{"compound": "rhombohedral Ca2 Cl1 P1", "space_group": "R-3m", "method": "PET-OMAD-S (machine-learned potential)", "elastic constant C44 [GPa]": 19.28, "Poisson's ratio (Hill average)": 0.246, "longitudinal speed of sound in a polycrystal [km/s]": 5.205, "transverse speed of sound in a polycrystal [km/s]": 3.020, "elastic Debye temperature [K]": 343.5}
{"compound": "tetragonal Bi2 Ge1 In4 S1", "space_group": "I-42m", "method": "PBEsol", "elastic constant C44 [GPa]": 19.04, "Poisson's ratio (Hill average)": 0.331, "longitudinal speed of sound in a polycrystal [km/s]": 3.136, "transverse speed of sound in a polycrystal [km/s]": 1.576, "elastic Debye temperature [K]": 164.9}
{"compound": "tetragonal O6 Ta1 V1 Zr1", "space_group": "P42nm", "method": "PET-OMat-S (machine-learned potential)", "elastic constant C44 [GPa]": 59.29, "Poisson's ratio (Hill average)": 0.325, "longitudinal speed of sound in a polycrystal [km/s]": 6.917, "transverse speed of sound in a polycrystal [km/s]": 3.522, "elastic Debye temperature [K]": 512.5}
{"compound": "rhombohedral P2 Pb1 Rb4", "space_group": "R-3m", "method": "MACE-MPA-0 (machine-learned potential)", "elastic constant C44 [GPa]": 6.32, "Poisson's ratio (Hill average)": 0.301, "longitudinal speed of sound in a polycrystal [km/s]": 2.322, "transverse speed of sound in a polycrystal [km/s]": 1.239, "elastic Debye temperature [K]": 116.0}
{"compound": "rhombohedral Co2 Li1 Na1 O4", "space_group": "R-3m", "system": "superlattice with a 1 + 1 repeat", "method": "PET-MAD-S 1.6+D3(BJ) (machine-learned potential)", "elastic constant C44 [GPa]": 71.40, "Poisson's ratio (Hill average)": 0.240, "longitudinal speed of sound in a polycrystal [km/s]": 7.388, "transverse speed of sound in a polycrystal [km/s]": 4.318, "elastic Debye temperature [K]": 698.4}
{"compound": "rhombohedral Al2 As7 In5", "space_group": "R3m", "method": "PBEsol", "elastic constant C44 [GPa]": 25.77, "Poisson's ratio (Hill average)": 0.288, "Vickers hardness (empirical estimate) [GPa]": 4.415, "longitudinal speed of sound in a polycrystal [km/s]": 4.373, "transverse speed of sound in a polycrystal [km/s]": 2.384, "elastic Debye temperature [K]": 265.3}
{"compound": "rhombohedral Ba2 Bi1 O6 Os1", "space_group": "R-3", "method": "PBEsol", "remark": "not the ground state; doubtful: two programs disagree under PBEsol", "elastic constant C44 [GPa]": 30.06}
{"compound": "rhombohedral Fr1 Lu1 Se2", "space_group": "R-3m", "method": "PET-MAD-S 1.6 (machine-learned potential)", "elastic constant C44 [GPa]": 15.61, "Poisson's ratio (Hill average)": 0.252, "longitudinal speed of sound in a polycrystal [km/s]": 2.930, "transverse speed of sound in a polycrystal [km/s]": 1.688, "elastic Debye temperature [K]": 174.6}
{"compound": "rhombohedral Bi2 Ca1 Li4", "space_group": "R-3m", "method": "PET-OMat-S+D3(BJ) (machine-learned potential)", "elastic constant C44 [GPa]": 18.31, "Poisson's ratio (Hill average)": 0.177, "longitudinal speed of sound in a polycrystal [km/s]": 3.466, "transverse speed of sound in a polycrystal [km/s]": 2.172, "elastic Debye temperature [K]": 255.5}
{"compound": "tetragonal S1 Se2 Te1 Zn4", "space_group": "I-42m", "method": "Stillinger-Weber (force field)", "elastic constant C44 [GPa]": 41.06, "Poisson's ratio (Hill average)": 0.308, "longitudinal speed of sound in a polycrystal [km/s]": 4.861, "transverse speed of sound in a polycrystal [km/s]": 2.561, "elastic Debye temperature [K]": 297.5}
{"compound": "tetragonal Ag1 As2 Ga3 Se2", "space_group": "P-4m2", "method": "PBEsol", "elastic constant C44 [GPa]": 31.32, "Poisson's ratio (Hill average)": 0.314, "longitudinal speed of sound in a polycrystal [km/s]": 4.253, "transverse speed of sound in a polycrystal [km/s]": 2.214, "elastic Debye temperature [K]": 257.3}
{"compound": "tetragonal As2 La1 Ru2", "space_group": "I4/mmm", "method": "PET-OMAD-S (machine-learned potential)", "elastic constant C44 [GPa]": 53.03, "Poisson's ratio (Hill average)": 0.285, "longitudinal speed of sound in a polycrystal [km/s]": 4.693, "transverse speed of sound in a polycrystal [km/s]": 2.574, "elastic Debye temperature [K]": 324.1}
{"compound": "tetragonal N2 Ta1 Ti2 W1", "space_group": "P4mm", "method": "PET-MAD-S 1.6 (machine-learned potential)", "elastic constant C44 [GPa]": 105.2, "Poisson's ratio (Hill average)": 0.312, "longitudinal speed of sound in a polycrystal [km/s]": 5.211, "transverse speed of sound in a polycrystal [km/s]": 2.724, "elastic Debye temperature [K]": 393.7}
{"compound": "KLiHgS2", "space_group": "I-4m2", "method": "PET-MAD-S 1.6 (machine-learned potential)", "elastic constant C44 [GPa]": 3.02, "Poisson's ratio (Hill average)": 0.341}
{"compound": "tetragonal Cr5 Mo3", "space_group": "P4/mmm", "method": "PET-OMat-S (machine-learned potential)", "elastic constant C44 [GPa]": 83.10, "Poisson's ratio (Hill average)": 0.305, "longitudinal speed of sound in a polycrystal [km/s]": 6.503, "transverse speed of sound in a polycrystal [km/s]": 3.445, "elastic Debye temperature [K]": 484.8}
{"compound": "trigonal Cu2 La1 O4 Sc1", "space_group": "P-3m1", "method": "MACE-MPA-0+D3(BJ) (machine-learned potential)", "elastic constant C44 [GPa]": 15.98, "Poisson's ratio (Hill average)": 0.382, "longitudinal speed of sound in a polycrystal [km/s]": 5.597, "transverse speed of sound in a polycrystal [km/s]": 2.444, "elastic Debye temperature [K]": 329.9}
{"compound": "tetragonal As2 Hg1 Li2 Mg1", "space_group": "P-4m2", "method": "PET-OMAD-S (machine-learned potential)", "elastic constant C44 [GPa]": 31.82, "Poisson's ratio (Hill average)": 0.258, "longitudinal speed of sound in a polycrystal [km/s]": 4.088, "transverse speed of sound in a polycrystal [km/s]": 2.334, "elastic Debye temperature [K]": 284.8}
{"compound": "rhombohedral Ba1 Mg2 Zn1", "space_group": "R3m", "method": "MACE-MPA-0 (machine-learned potential)", "elastic constant C44 [GPa]": 14.88, "Poisson's ratio (Hill average)": 0.264, "longitudinal speed of sound in a polycrystal [km/s]": 3.529, "transverse speed of sound in a polycrystal [km/s]": 1.997, "elastic Debye temperature [K]": 209.4}
{"compound": "tetragonal Fe1 Ta5", "space_group": "P4/mmm", "method": "EAM (force field)", "elastic constant C44 [GPa]": 77.07, "Poisson's ratio (Hill average)": 0.345, "longitudinal speed of sound in a polycrystal [km/s]": 3.977, "transverse speed of sound in a polycrystal [km/s]": 1.933, "elastic Debye temperature [K]": 253.2}
{"compound": "hexagonal Ag3 B1 Mg1", "space_group": "P63/mmc", "method": "PET-OMAD-S (machine-learned potential)", "elastic constant C44 [GPa]": 49.87, "Poisson's ratio (Hill average)": 0.333, "longitudinal speed of sound in a polycrystal [km/s]": 4.531, "transverse speed of sound in a polycrystal [km/s]": 2.267, "elastic Debye temperature [K]": 305.1}
{"compound": "trigonal Cl6 Na2 Th1", "space_group": "P-31m", "method": "PET-OMat-S+D3(BJ) (machine-learned potential)", "elastic constant C44 [GPa]": 4.50, "highest zone-centre vibration of the computed cell [cm⁻¹]": 287.5, "Poisson's ratio (Hill average)": 0.272}
{"compound": "tetragonal Li1 Ni1 Si2 Y1", "space_group": "I-4m2", "method": "MACE-MPA-0 (machine-learned potential)", "elastic constant C44 [GPa]": 80.20, "Poisson's ratio (Hill average)": 0.228, "longitudinal speed of sound in a polycrystal [km/s]": 6.519, "transverse speed of sound in a polycrystal [km/s]": 3.871, "elastic Debye temperature [K]": 506.6}
{"compound": "hexagonal Ag2 Ba1 Sn3", "space_group": "P6/mmm", "method": "MACE-MPA-0 (machine-learned potential)", "elastic constant C44 [GPa]": 10.11, "Poisson's ratio (Hill average)": 0.346, "longitudinal speed of sound in a polycrystal [km/s]": 2.845, "transverse speed of sound in a polycrystal [km/s]": 1.380, "elastic Debye temperature [K]": 152.3}
{"compound": "rhombohedral Ge1 Sb1 Se3", "space_group": "R-3", "method": "SevenNet-0+D3(BJ) (machine-learned potential)", "elastic constant C44 [GPa]": 8.84, "Poisson's ratio (Hill average)": 0.306}
{"compound": "AgHg2GaS4", "space_group": "I-42m", "method": "PBEsol", "elastic constant C44 [GPa]": 25.16, "Poisson's ratio (Hill average)": 0.372, "longitudinal speed of sound in a polycrystal [km/s]": 3.764, "transverse speed of sound in a polycrystal [km/s]": 1.697, "elastic Debye temperature [K]": 200.1}
{"compound": "rhombohedral Cu5 Pt3", "space_group": "R-3m", "method": "EAM (force field)", "elastic constant C44 [GPa]": 41.13, "Poisson's ratio (Hill average)": 0.373, "longitudinal speed of sound in a polycrystal [km/s]": 3.907, "transverse speed of sound in a polycrystal [km/s]": 1.757, "elastic Debye temperature [K]": 255.9}
{"compound": "tetragonal Mg1 O4 Te1", "space_group": "I-4", "method": "MACE-MPA-0+D3(BJ) (machine-learned potential)", "elastic constant C44 [GPa]": 4.56, "Poisson's ratio (Hill average)": 0.318, "longitudinal speed of sound in a polycrystal [km/s]": 2.776, "transverse speed of sound in a polycrystal [km/s]": 1.435, "elastic Debye temperature [K]": 174.0}
{"compound": "Sc3HfZn4", "space_group": "P4/mmm", "method": "MACE-MPA-0 (machine-learned potential)", "elastic constant C44 [GPa]": 70.51, "Poisson's ratio (Hill average)": 0.244, "longitudinal speed of sound in a polycrystal [km/s]": 4.435, "transverse speed of sound in a polycrystal [km/s]": 2.582, "elastic Debye temperature [K]": 323.1}
{"compound": "cubic Cu1 Mg1 Ru1 Sn1", "space_group": "F-43m", "method": "HSE06", "elastic constant C44 [GPa]": 83.03, "Poisson's ratio (Hill average)": 0.373}
{"compound": "WNbCu3Al3", "space_group": "P4mm", "method": "PET-OMAD-S (machine-learned potential)", "elastic constant C44 [GPa]": 80.44, "Poisson's ratio (Hill average)": 0.305, "longitudinal speed of sound in a polycrystal [km/s]": 5.416, "transverse speed of sound in a polycrystal [km/s]": 2.868, "elastic Debye temperature [K]": 395.3}
{"compound": "tetragonal Cd5 S1 Se4", "space_group": "I-4", "method": "PET-OMAD-S (machine-learned potential)", "elastic constant C44 [GPa]": 21.27, "highest zone-centre vibration of the computed cell [cm⁻¹]": 260.9, "Poisson's ratio (Hill average)": 0.376, "longitudinal speed of sound in a polycrystal [km/s]": 3.618, "transverse speed of sound in a polycrystal [km/s]": 1.615, "elastic Debye temperature [K]": 179.9}
{"compound": "tetragonal C1 Li1 Ni1 Rh2", "space_group": "P4/mmm", "method": "MACE-MPA-0 (machine-learned potential)", "elastic constant C44 [GPa]": 45.58, "Poisson's ratio (Hill average)": 0.312, "longitudinal speed of sound in a polycrystal [km/s]": 5.563, "transverse speed of sound in a polycrystal [km/s]": 2.906, "elastic Debye temperature [K]": 421.6}